First-principles data

When Mn₂Au₃ (I4/mmm, tetragonal) is calculated with r²SCAN, the elastic stiffness C11 is 137 GPa, the elastic stiffness C12 is 126 GPa, the elastic stiffness C13 is 105 GPa, the elastic stiffness C33 is 204 GPa, the elastic stiffness C44 is 61.2 GPa and the elastic stiffness C66 is 85.8 GPa. When HfGaAl (Cmmm, orthorhombic) is calculated with r²SCAN, the resistivity–mean free path product along the worst axis is 28.7 ×10⁻¹⁶ Ω m². When Tl3TbBi2S6 (C2/m) is calculated with r2SCAN+rVV10, the energy spacing of the two uppermost valence bands is 0.65 eV. When BiHfSe (C2/m) is calculated with r2SCAN+rVV10, the average volume per atom is 25.9 Å³ per atom. We ran r2SCAN+rVV10 on RbYHgBr6 (P-31c) and found that its average volume per atom is 36.6 Å³ per atom. We ran r2SCAN+U on CsNiPdF5 (Imma) and found that its mean Bader basin volume V_Bader of Cs is 34.1 Å³, its mean Bader basin volume V_Bader of Ni is 8.8 Å³, its mean Bader basin volume V_Bader of Pd is 17.4 Å³ and its mean Bader basin volume V_Bader of F is 13.7 Å³. When TlCuMn₂Cl₈ (P-3, trigonal) is calculated with r2SCAN+U+rVV10, the average volume per atom is 23.9 Å³ per atom. When LaGaSi₂ (P-3m1, trigonal) is calculated with r²SCAN, the lanthanum 5d density of states at the Fermi energy per eV per lanthanum atom is 0.40, the lanthanum 4f density of states at the Fermi energy per eV per lanthanum atom is 0.12, the gallium 4s density of states at the Fermi energy per eV per gallium atom is 0.22, the gallium 4p density of states at the Fermi energy per eV per gallium atom is 0.20 and the silicon 3p density of states at the Fermi energy per eV per silicon atom is 0.18. When BaPtP (P-6m2, hexagonal) is calculated with r²SCAN, the resistivity–mean free path product along the worst axis is 124 ×10⁻¹⁶ Ω m². We ran r2SCAN+rVV10 on ScZr4Te8 (R-3m) and found that its bulk modulus B_0 is 48 GPa. When Y₃SbO₇ (Cmcm, orthorhombic) is calculated with r2SCAN shifted to the HSE06 gap, the static refractive index n(0) is 1.92, the ε_∞ is 3.68, the index of refraction n for 589 nm light is 1.95, the Δn (long-wavelength limit) is 0.009, the birefringence at 589 nm is 0.010 and the V_d is 46. We ran r2SCAN+rVV10 on C₂₀H₁₀CoN₁₂ (P-1, triclinic) and found that its NN N–H separation is 1.03 Å, its NN C–H separation is 1.08 Å, its NN C–N separation is 1.16 Å, its minimum N–N interatomic distance is 1.31 Å, its minimum C–C interatomic distance is 1.38 Å and its NN Co–N separation is 2.05 Å. When Cs2Cu(SeO3)2 (C2/m) is calculated with r2SCAN shifted to the HSE06 gap, the principal index of refraction at λ = 589 nm with vibration direction 61° from c is 1.71, the RI at 589 nm (vibration direction 29° from a) is 1.75 and the index of refraction along b at a wavelength of 589 nm is 1.91. We ran r²SCAN on Ba₂Lu₂O₅ (Ima2, orthorhombic) and found that its average partial charge on barium by Bader partitioning is 1.53 e, its average partial charge on lutetium by Bader partitioning is 2.10 e and its average partial charge on oxygen by Bader partitioning is -1.45 e. We ran r²SCAN on NbNiAl₂ (P4/mmm, tetragonal) (remark: metallic, and in good metals electrons carry most of the heat) and found that its electronic thermal conductivity from the Wiedemann–Franz law at 300 K is 47 W/m·K, its B/G is 1.94, its longitudinal acoustic velocity is 6.78 km/s, its S-wave velocity V_S is 3.75 km/s, its average sound speed v_avg is 4.18 km/s, its Debye temp. is 515 K and its lower limit of lattice thermal conductivity is 1.4 W/m·K. We ran r²SCAN on Y₃PdGa₃Ge₂ (P-62m, hexagonal) and found that its 400–700 nm absorption cross section per volume of a sphere in water in the small-particle limit is 11 μm²/μm³ and its 700–1350 nm absorption cross section per volume of a sphere in water in the small-particle limit is 4.5 μm²/μm³. We ran r²SCAN on Heusler Cu₂ZrIn and found that its electron occupation of the 3d subshell per copper atom is 9.7, its occupied Cu 3d band centre relative to E_F is -3.76 eV, its electron occupation of the 4d subshell per zirconium atom is 3.4, its occupied Zr 4d band centre relative to E_F is -2.73 eV, its electron occupation of the 5s subshell per indium atom is 1.2 and its occupied In 5s band centre relative to E_F is -7.04 eV. We ran r2SCAN+rVV10 on RbGdZnS3 (Cmcm) and found that its mean Bader basin volume V_Bader of Rb is 27.6 Å³, its mean Bader basin volume V_Bader of Gd is 16.3 Å³, its mean Bader basin volume V_Bader of Zn is 13.0 Å³ and its mean Bader basin volume V_Bader of S is 32.3 Å³. We ran r²SCAN on Hf₂RhIr (Cmcm, orthorhombic) and found that its principal component of the electric field gradient at the rhodium site is 6.20 ×10²¹ V/m² and its η_Q(Rh) is 0.38. When Rb3K2IrO6 (C2/m) is calculated with r²SCAN, the electron occupation of the 4p subshell per rubidium atom is 5.9, the occupied Rb 4p band centre relative to E_F is -11.01 eV, the electron occupation of the 3p subshell per potassium atom is 5.9, the occupied K 3p band centre relative to E_F is -12.91 eV, the electron occupation of the 5d subshell per iridium atom is 5.9 and the occupied Ir 5d band centre relative to E_F is -5.55 eV. When Cu₈ZnAl₂ (P-1, triclinic) is calculated with r²SCAN, the absolute value of the nuclear quadrupole coupling constant of aluminum is 0.760 MHz and the frequency of the uppermost Al NQR line is 0.208 MHz. When K2CuTaSe4 (Fddd) is calculated with HSE, the theoretical E_gap is 2.88 eV. When CeScNi₂Ge₂ (P-3m1, trigonal) is calculated with r²SCAN, the electron occupation of the 5d subshell per cerium atom is 2.2, the occupied Ce 5d band centre relative to E_F is -2.30 eV, the electron occupation of the 4f subshell per cerium atom is 1.1, the occupied Ce 4f band centre relative to E_F is -0.34 eV, the electron occupation of the 3d subshell per scandium atom is 1.9 and the occupied Sc 3d band centre relative to E_F is -2.37 eV. We ran r²SCAN on Ba₃Ag₂Zn₉ (Immm, orthorhombic) and found that its mean Bader basin volume V_Bader of Ba is 29.2 Å³, its mean Bader basin volume V_Bader of Ag is 24.5 Å³ and its mean Bader basin volume V_Bader of Zn is 21.0 Å³.